{"compound": "ordered Mg₀.₂₅Hg₀.₂₅Zn₀.₅S", "space_group": "I-42m, tetragonal", "method": "G0W0 with spin-orbit coupling", "computed band gap [eV]": 3.05}